Simulation summary

InAl3P4 (Amm2)
functional: r2SCAN meta-GGA
volume: 21.7 A^3/atom

SnPbCSi (Pm), 4/4 superlattice
functional: DFT (PBEsol)
volume: 22.4 A^3/atom